Simulation summary

Compound; Space group; Functional; Electronic density of states near the Fermi level (within about 0.2 eV) [states/eV per atom]
Ta₃Mn₂Ag; P4/mmm; HSE06; 0.623